Within B1WC, magnesium mercury telluride (MgHgTe<sub>2</sub>) (space group No. 156) is found to have a calculated minimum vertical band gap of 1.082 eV.

lanthanum yttrium oxide (LaYO<sub>4</sub>) (space group No. 1) (+3% (010) biaxial strain) was studied in r2SCAN meta-GGA, where its calculated minimum vertical band gap equals 3.264 eV.

Sn<sub>4</sub>Se<sub>5</sub>Te<sub>3</sub> (space group No. 156) was studied in BEEF-vdW, where its V/N equals 30.5 Å³/atom.

CoNi<sub>2</sub>Cu intermetallic (space group No. 123) was studied in HSE06 hybrid DFT, where its bulk modulus K equals 165 GPa.

InB<sub>3</sub>N<sub>4</sub> (space group No. 8) was studied in OFR2, where its V/N equals 8.7 Å³/atom.

Within AM05, Ag<sub>2</sub>HgBr<sub>2</sub>I<sub>2</sub> (space group No. 1) is found to have a polycrystalline shear wave velocity of 0.915 km/s and a Debye temperature derived from elastic moduli of 93.45 K.

Within PET-OMat-S (machine-learned potential), titanium tantalum niobium carbide (TiTaNbC<sub>3</sub>) (space group No. 99) is found to have a G<sub>H</sub> of 177.3 GPa, a VRH-averaged elastic modulus E of 440.3 GPa, a stiffness matrix element C11 of 514.7 GPa, a stiffness matrix element C12 of 209.6 GPa, a stiffness matrix element C13 of 131.6 GPa and a stiffness matrix element C33 of 579.4 GPa.

Within RPA@r2SCAN, sodium lanthanum telluride (NaLaTe<sub>2</sub>) (space group No. 166) is found to have a ΔE<sub>f</sub> of -1.58 eV/atom.

Cs4AuCuAs2 (space group C2/m) (at 4 GPa) was studied in r2SCAN meta-GGA (remark: without LO-TO splitting), where its highest Γ-point phonon frequency equals 287 cm^-1.

LaYAl<sub>2</sub>In<sub>2</sub> intermetallic (space group No. 164) was studied in r2SCAN meta-GGA, where its V/N equals 24.7 Å³/atom.

Within PBEsol+DMFT, CrAuS₂ (space group R3̄m, No. 166) (-2% (101̄0) biaxial strain) is found to have a calculated band-gap energy of 1.14 eV.

Ba2V3O9 (space group P21) (+1% biaxial strain in the (001) plane, other dimensions held) was studied in HSE06 hybrid DFT, where its largest local spin magnetic moment μ<sub>spin</sub> equals 0.781 μ_B, its strain energy equals 1.218 meV atom⁻¹ and its mean in-plane stress σ<sub>∥</sub> (positive = tensile) equals 1.270 GPa.

Sc<sub>3</sub>In<sub>3</sub>Sn<sub>2</sub>GeAl<sub>3</sub> (space group No. 2) was studied in r2SCAN meta-GGA, where its ΔE<sub>f</sub> equals -0.32 eV/atom.

Within r2SCAN meta-GGA, Al<sub>2</sub>PSb (space group No. 160) is found to have an a-axis length of 4.113 Å, a lattice parameter c of 20.28 Å, a volumetric mass density of 3.467 g/cc, an average distance from each atom to its closest neighbor of 2.452 Å, a distance from antimony to the closest atom in its first coordination shell of 2.592 Å and a maximum first-shell bond length around antimony of 2.662 Å.

Within DFT (PBEsol), Sr<sub>2</sub>Y<sub>2</sub>AgAuSe<sub>2</sub>Te<sub>4</sub> (space group No. 38) is found to have a bulk modulus K of 48 GPa.

Within PET-OMat-S (machine-learned potential), Si<sub>2</sub>CGe (space group No. 122) (-0.75% (001) biaxial strain) is found to have a strain energy of 1.280 meV atom⁻¹ and a mean in-plane stress σ<sub>∥</sub> (positive = tensile) of -1.753 GPa.

Within DFT (PBEsol), lead titanium fluoride (PbTiF<sub>6</sub>) (space group No. 225) (uniaxially strained by +3% along [001], zero transverse strain) is found to have a calculated band-gap energy of 4.05 eV.

HgZn4Se3Te2 (space group Imm2) was studied in PET-OMat-S (machine-learned potential), where its G<sub>H</sub> equals 21.38 GPa, its VRH-averaged elastic modulus E equals 55.66 GPa, its isotropic Poisson ratio (VRH) equals 0.302, its polycrystalline longitudinal elastic wave velocity v<sub>l</sub> equals 3.600 km/s, its polycrystalline shear wave velocity equals 1.919 km/s and its Debye temperature derived from elastic moduli equals 212.0 K.

Within DFT (PBEsol), HfZr2NbN4 (space group P3m1) is found to have a stiffness matrix element C33 of 549.4 GPa, a stiffness matrix element C44 of 131.9 GPa, an isotropic Poisson ratio (VRH) of 0.261, a polycrystalline longitudinal elastic wave velocity v<sub>l</sub> of 7.309 km/s, a polycrystalline shear wave velocity of 4.154 km/s and a Debye temperature derived from elastic moduli of 612.2 K.

magnesium mercury sulfide (MgHgS<sub>2</sub>) (space group No. 115) was studied in PBEsol on HSE06 bands + SOC, where its electron mobility (directional average, 300 K) equals 207.3 cm²/Vs, its 300 K electron mobility parallel to the basal plane equals 205.6 cm²/Vs, its electron mobility (∥ c, 300 K) equals 210.7 cm²/Vs, its electron mobility parallel to the applied stress at 300 K equals 205.6 cm²/Vs and its average electron mobility perpendicular to the stress at 300 K equals 208.1 cm²/Vs.

Within DFT (PBEsol), magnesium copper zinc oxide (MgCuZn<sub>3</sub>O<sub>5</sub>) (space group No. 44) is found to have an electronic DOS in a window of about ±0.2 eV centered on the Fermi energy of 0.293 states/eV per atom, a spin polarization near E<sub>F</sub> of -74.78 % and a largest local spin magnetic moment μ<sub>spin</sub> of 0.576 μ_B.

Within r2SCAN meta-GGA, TiNH (space group No. 216) (+4.5% shear, axes [001] and [110]) is found to have a lowest zone-center optical phonon frequency (negative if imaginary) of 189.1 cm^-1.

Within r2SCAN meta-GGA, Zr8Co2CuNi (space group P422) is found to have a calculated band-gap energy of 0.00 eV.

HgMg<sub>2</sub>S<sub>2</sub>Se (space group No. 160) was studied in vdW-DF3-opt1, where its V/N equals 24.7 Å³/atom.